Computed values

Calculations on a Zn atom (with a share of the trapped electrons; neighbours O at 1.96, 2.06 and 2.12 Å; nearest metal Ga at 2.55 Å; 1.65 Å from the defect) at an O vacancy (charge 0; the missing O was bonded to 2 In, 1 Ga and 1 Zn; nearest metals Ga at 1.4 Å, Zn at 1.6 Å, In at 2.5 Å, In at 2.9 Å and Ga at 3.1 Å) in amorphous InGaZnO4 of low density (5.53 g/cm³) with DFT (r2SCAN) (remark: not checked against measurements; a learned potential made the glass; with the core hole its sign may differ) yield an initial-state Zn 1s binding-energy shift (relative to its element's mean in the defect-free film) of 0.62 eV and an initial-state Zn 1s binding-energy shift (relative to the same atom without the defect) of 0.59 eV.
Calculations on a Zn atom (bonded to 5 O; 3.01 Å from the defect) at interstitial H (charge -1; as H on metal; nearest metals Zn at 1.7 Å, Zn at 1.7 Å, Zn at 2.7 Å, In at 2.9 Å and Zn at 3.0 Å) in a-In–Ga–Zn–O with cation ratio In:Ga:Zn = 1:1:2 with DFT (r2SCAN) (remark: not checked against measurements; a learned potential made the glass; usually not the lowest form at this charge; without the cell's charged background, about 0.2 eV higher per unit of positive charge; with the core hole its sign may differ) yield an initial-state Zn 1s binding-energy shift (relative to its element's mean in the defect-free film) of 0.14 eV and an initial-state Zn 1s binding-energy shift (relative to the same atom without the defect) of 0.07 eV.